compound & space group & system & functional & remark & shortest Ru-Ru distance (among the unstrained crystal's neighbours, at the highest stress) [Å] & longest Ru-Ru distance (among the unstrained crystal's neighbours, at the highest stress) [Å] \\
\hline
Ru & P63/mmc & shear plane (10-11), shear direction [-12-10], remaining stresses zero & r2SCAN meta-GGA & past the first instability in r2SCAN & 2.55 & 2.97 \\